{"compound": "ScNbMoGa intermetallic", "space_group": "P4mm", "method": "optB88-vdW", "volume per atom [A^3/atom]": 17.6}
{"compound": "RbCsTl₂BrCl₃", "space_group": "Pm", "method": "r2SCAN meta-GGA", "volume per atom [A^3/atom]": 37.6}